| Crystal | Space group | Case | expt. | Method | Refractive index at 589 nm including excitonic effects |
|---|---|---|---|---|---|
| GaS | Pnnm | started as P21/c | GaS (P63/mmc): refractive index = 2.715 (at 633 nm) | HSE06+BSE | 3.179 |
| thortveitite-type In2Si2O7 | - | -3% biaxial strain in the (010) plane | - | HSE06+BSE | 1.848 |
| Pb2HfTiO6 | P4/mmm | P4/mmm order with 33% unlike pairs | - | HSE06+BSE | 2.659 |
| Y3GaO6 | R3 | - | - | HSE06+BSE | 2.095 |
| SrCaMg4Al4N8 | P1 | - | - | HSE06+BSE | 2.340 |
| SrZrO3 | Cmcm | - | - | HSE06+BSE | 2.168 |
| rhombohedral perovskite BiAlO3 | - | -1% biaxial strain in the (10-10) plane | - | G0W0+BSE | 2.546 |
| K2NiF4-type Ca2GeO4 | I4/mmm | - | - | HSE06+BSE | 1.951 |
| Sr2AlTaO6 | P4/mmm | started as P4/mmm (form 2) | - | HSE06+BSE | 2.115 |
| YZrNO2 | I2_12_12_1 | at 8 GPa | - | HSE06+BSE | 2.450 |
| BaCaHf2O6 | Fm-3m | on the lattice of BaSrHf2O6 | - | HSE06+BSE | 2.154 |
| Sr2MgO2I2 | C2/m | +1% biaxial strain in the (001) plane | - | HSE06+BSE | 2.181 |